Computed values

amorphous Nb68La32 oxide by r2SCAN (remark: a learned potential made the glass) -> ε(0) 21.4
amorphous Ge34Te50Se16 by r2SCAN (remark: a learned potential made the glass) -> ε(0) 19.7
amorphous Si62Al23B9La6 oxide by r2SCAN (remark: a learned potential made the glass) -> ε(0) 5.37
amorphous Ge46As16Se38 by r2SCAN (remark: a learned potential made the glass) -> ε(0) 19.4